Simulation summary

## H loss from cyclo[C(CHCH)CH(O)CHCHCHCH]* to the surface, giving cyclo[C(CHC)CH(O)CHCHCHCH]* + H*, on Ru(10-11)
non-spin-polarized r²SCAN+rVV10//rev-vdW-DF2 results
remark: the same calculation in rev-vdW-DF2 missed its lab check; these minima needn't be the lowest
ΔE‡_fwd relative to the local minimum adjoining the TS on the reactant side: 0.447 eV
ETS − E(local minimum just after the TS): 0.791 eV